| Compound | Space group | Case | Functional | Remark | Result | lab value |
|---|---|---|---|---|---|---|
| zirconium carbosulfide MAX phase | - | - | r²SCAN | - | elastic shear modulus 120 GPa; modulus of elasticity in tension 293 GPa | - |
| scheelite-type calcium chromate | - | - | r²SCAN | - | crystal density 3.51 g/cm3; energy above the convex hull of competing phases 27 meV per atom; E_coh per atom 5.31 eV atom⁻¹ | CaCrO4 (chromatite, I41/amd): density = 3.14 g/cm³ |
| SrPdGe₃ | I4mm, no. 107 | neutral V_Sr | r²SCAN | - | ΔM_tot per vacancy 0.00 Bohr magnetons | - |
| (041)-oriented Ga₅Pb surface | Cmmm, no. 65 | - | r²SCAN | perhaps lowered by a distortion | surface energy γ 0.12 J/m^2 | - |